Calculated properties

At the r2SCAN level, NiPd3Si4 (P2_1/m) shows a formation energy per atom of -0.48 eV/atom. At the HSE06 level, a defect pair of boron incorporated on the silicon sublattice and hydrogen at an interstitial site in sinoite (disilicon dinitride oxide) shows a charge-state transition level (1+/0) referenced to the VBM of 0.14 eV and a charge-state transition level (1+/0) under the CBM of 6.46 eV. According to r2SCAN, hexagonal copper(II) sulfide (0001) (Cu termination above S and, on the other side, CuS termination above Cu) has a mean surface excess energy per unit area of 0.46 J m⁻² and a mean direction-averaged surface stress (tensile positive) of -0.3 N/m. At the r2SCAN level, orthorhombic antiperovskite Ca3GeO (1 0 0) (Pnma) (Ca termination above CaGeO, from the bulk band edges) (remark: The ionisation energy lies outside the usual range, so it may be wrong) shows an electron affinity χ of 1.32 eV.